Calculated properties

formula, space group, functional, result
SrCr3B4O12, "R32, rhombohedral", r²SCAN+U, log-log slope of magnetic moment versus volume 0.40; bulk modulus under hydrostatic loading 165 GPa
CrSc2Cs3Te6, "C2/m, monoclinic", r²SCAN+rVV10, Bader volume averaged over Cs sites 37.9 Å³; Bader volume averaged over Sc sites 12.1 Å³; Bader volume averaged over Cr sites 13.0 Å³; Bader volume averaged over Te sites 43.7 Å³
jarandolite CaB3O7H3, -, DFT (r2SCAN), ratio of bulk modulus to shear modulus 1.81; longitudinal acoustic velocity 6.87 km/s; transverse speed of sound 3.88 km/s; average elastic wave velocity v_m 4.31 km/s; Debye characteristic temperature 625 K; minimum lattice contribution to the thermal conductivity 1.9 W/(m·K)
ScTa4Fe5, P4/mmm, DFT (r2SCAN), density of states at the Fermi energy including spin-orbit interaction 0.69 per eV per atom; cohesion energy calculated with SO coupling 5.76 eV per atom